| Formula | Case | Theory | Remark | Result |
|---|---|---|---|---|
| SiH4 adsorbed on Mo(110) precovered with 2.3 acac per nm² | 1.75 nm² cell, acac: acetylacetonate | rev-vdW-DF2 | an adsorbed state may be short-lived; it may split as it lands; the layer has a lower arrangement that the search missed | q_Bader(ads) -0.71 e; adsorption-induced work function change -0.05 eV; highest unscaled harmonic adsorbate frequency ω_max 2094 1/cm |
| RuO4 adsorbed on a free monolayer of WS2 | coverage 0.72 per nm², intact | r²SCAN+rVV10 | - | total Bader charge summed over the adsorbate atoms, net of nuclear charge -0.09 e; adsorbate-induced shift of the vacuum level 0.10 eV |